DFT results

Calculations on MnFeAu$_8$Zn$_6$ (I4/mmm) with WC (remark: doubtful: it includes the strain energy of another functional's geometry) yield an excess enthalpy over a mechanical mixture of P4/mmm MnAu$_4$Zn$_3$ and P4/mmm FeAu$_4$Zn$_3$ of 2.037 meV atom⁻¹.
With r²SCAN, we obtain for a FeCo$_7$(11$\bar{2}$0) slab (P$\bar{6}$m2) (film thickness 3.7 Å) (remark: doubtful: the cells may differ in a second way, such as a distortion that only some of them made, so their differences needn't come from the stated change) a surface formation energy of 2.47 J/m².